Task: estimate the r2SCAN+rVV10 result for a (100)-oriented surface of monoclinic V-Co compound V3Co7 (C2/m) (film thickness 6.2 Å) (remark: doubtful).
Answer: magnetization M 0.30 μB/atom